Computed values

Compound & System & Method & Remark & Result \\
\hline
a free-standing (011) film of 8 cation layers cut from polar orthorhombic (Pca21) ZrO2 & polar axis c, with 1 NH3 taken up on each face per 38 Å² cell & r2SCAN+rVV10 & not checked against measurements; it may have no barrier to the lower form; only metastable & expansion (+) or contraction (−) of the 1–2 cation layer spacing relative to bulk (numbering starts at the face the polarization points toward) -19.0 %; expansion (+) or contraction (−) of the 2–3 cation layer spacing relative to bulk (numbering starts at the face the polarization points toward) 11.3 %; expansion (+) or contraction (−) of the 3–4 cation layer spacing relative to bulk (numbering starts at the face the polarization points toward) -3.8 %; expansion (+) or contraction (−) of the 4–5 cation layer spacing relative to bulk (numbering starts at the face the polarization points toward) 6.0 %; expansion (+) or contraction (−) of the 5–6 cation layer spacing relative to bulk (numbering starts at the face the polarization points toward) -5.4 %; expansion (+) or contraction (−) of the 6–7 cation layer spacing relative to bulk (numbering starts at the face the polarization points toward) 7.8 % \\
slab model of the orthorhombic Pca21 HfO2 (100) surface (free-standing, 5 cation layers) & polar axis [001], no adsorbates & r2SCAN+rVV10 & this method missed its lab check & cation interlayer relaxation Δd_1,2 vs. bulk (counted from the surface inward, top and bottom averaged) 1.5 %; cation interlayer relaxation Δd_2,3 vs. bulk (counted from the surface inward, top and bottom averaged) 1.1 % \\
Pbcn Hf0.5Zr0.5O2 (001) slab in vacuum (6 cation layers) & clean slab, Hf and Zr on alternating planes, indexed to a 5.0 × 5.7 × 5.2 Å bulk cell & r2SCAN+rVV10 & this method missed its lab check & cation interlayer relaxation Δd_1,2 vs. bulk (counted from the surface inward, top and bottom averaged) -1.5 %; cation interlayer relaxation Δd_2,3 vs. bulk (counted from the surface inward, top and bottom averaged) 1.4 %; cation interlayer relaxation Δd_3,4 vs. bulk (counted from the surface inward, top and bottom averaged) -1.1 % \\